DFT results

When HfAu3NaTe4 (P-43m, cubic) ((001) biaxial strain, ε = +3.6%) is calculated with r2SCANh, the calculated E_g^dir is 1.500 eV. We ran PBEsol+SOC on BaMoPO6 (P312) and found that its largest single-site spin moment (m_max) is 0.778 μB and its magnitude of the largest atomic orbital magnetic moment is 0.004 μB. We ran GGA-PBEsol on Al6CoGe2 (P-62c, hexagonal) (remark: doubtful: a label or description may not fit the structure that was computed) and found that its ΔE relative to the P-62m ordered structure (50% unlike pairs) is 171.8 meV atom⁻¹. When V3HfO6 (R-3, rhombohedral) (-2.4% biaxial strain in (0001), no Poisson relaxation) is calculated with r²SCAN, the mean in-plane normal stress in the tension-positive convention is -9.495 GPa. When AlAgY (C2/m, monoclinic) is calculated with DFT-LDA (remark: doubtful: it includes the strain energy of another functional's geometry), the formation energy is -0.47 eV per atom. When AlLiSe2 (I-42d, tetragonal) (uniaxial [100] strain of -2.4%, laterally clamped) is calculated with SCAN, the hole effective mass m_h* harmonically averaged over directions is 0.600 m₀. We ran r²SCAN on CdPb4S4Te (I4/m, tetragonal) and found that its electron band mass is 0.23 m₀. When CaSc2HfO6 (P4/mmm) is calculated with r²SCAN, the mass per unit volume is 5.422 g/cm^3, the ⟨d_NN⟩ is 2.123 angstrom, the lattice parameter along the a axis is 3.903 angstrom, the cell parameter along the c axis is 8.130 angstrom and the average nearest-neighbor distance at the 4-coordinate Ca site is 2.760 angstrom. When LaPtSnSi (Cmcm) is calculated with r²SCAN, the DOS within ~0.2 eV of E_F is 0.332 states/eV per atom. We ran r²SCAN on La2BaO4 (Cmcm, orthorhombic) (uniaxial [100] strain of +1.5%, laterally clamped) and found that its strain energy E_s is 2.130 meV atom⁻¹ and its tension-positive uniaxial stress is 2.752 GPa. We ran r2SCAN+D3(BJ) on Ga6TeSe2S3 (P3m1, trigonal) and found that its formation energy is -0.66 eV per atom. We ran B3LYP on ordered Mg0.4Zn0.6S0.4Se0.6 (Imm2, orthorhombic) and found that its calculated E_g^dir is 3.127 eV. We ran TM on NbS2 (P-6m2, hexagonal) (at 2 GPa) and found that its DOS within ~0.2 eV of E_F is 0.887 states/eV per atom and its mean magnitude of the group velocity on the Fermi surface is 2.453 10⁵ m/s. We ran HSE on Cd2OSe (P4/nmm, tetragonal) and found that its calculated E_g^dir is 0.957 eV. When CoRuSc4 (I422, tetragonal) (at 6 GPa) is calculated with HSE, the calculated energy gap is 0.00 eV. When PtSrCl6 (R-3m, rhombohedral) is calculated with HSE06+D3 (remark: doubtful: it relaxed to a cell whose proportions differ from the given one's by over 8%), the electron band mass is 0.43 m₀.